Simulation summary

Within r2SCAN with HSE06's shift, amorphous Ta0.44Zr0.37Hf0.19O2.22 (remark: a learned potential made the glass) is found to have a theoretical Tauc gap of 4.94 eV and a refractive index at 633 nm of 2.096.

Within r2SCAN with HSE06's shift, amorphous Se0.64As0.31Te0.05 (remark: a learned potential made the glass) is found to have a refractive index at 1550 nm of 2.855.

amorphous Hf0.37Al0.33La0.3O1.69 was studied in DFT-r2SCAN (remark: a learned potential made the glass), where its static dielectric constant equals 17.9.

Within r2SCAN with HSE06's shift, amorphous Se0.36Ge0.35Te0.29 (remark: a learned potential made the glass) is found to have a refractive index at 1550 nm of 3.331.

Within r2SCAN with HSE06's shift, amorphous Zr0.42Al0.32Bi0.26O1.71 (remark: a learned potential made the glass) is found to have a theoretical Tauc gap of 4.14 eV and a refractive index at 633 nm of 2.132.

amorphous Si0.42Mg0.38Ta0.2O1.72 was studied in DFT-r2SCAN (remark: a learned potential made the glass), where its formation energy equals -2.93 eV/atom.

amorphous aluminum barium silicon strontium oxynitride (Al0.54Ba0.25Si0.16Sr0.05O1.187N0.162) was studied in r2SCAN with HSE06's shift (remark: a learned potential made the glass), where its theoretical Tauc gap equals 4.95 eV and its refractive index at 633 nm equals 1.711.

amorphous La0.5Ba0.38Nb0.12O1.43 was studied in r2SCAN+rVV10 (remark: a learned potential made the glass), where its density equals 5.649 g/cm³, its Young's modulus equals 56.2 GPa, its mean coordination of the cations equals 6.04, its mean bond length equals 2.503 Å and its formation energy equals -3.32 eV/atom.

Within DFT-r2SCAN, amorphous Al0.55Si0.45O1.72 (remark: a learned potential made the glass) is found to have a formation energy of -2.996 eV/atom.

Within r2SCAN with HSE06's shift, amorphous Zn0.61In0.29Si0.1O1.24 (remark: a learned potential made the glass) is found to have a refractive index at 633 nm of 2.017.

amorphous In0.65Sn0.15Al0.13Ga0.07O1.58 was studied in DFT-r2SCAN (remark: a learned potential made the glass), where its static dielectric constant equals 15.2.

Within r2SCAN+rVV10, amorphous Si86B14 oxynitride with 28% N (remark: a learned potential made the glass) is found to have a density of 2.397 g/cm³, a Young's modulus of 93.7 GPa, a mean coordination of the cations of 3.86, a mean bond length of 1.635 Å and a formation energy of -2.28 eV/atom.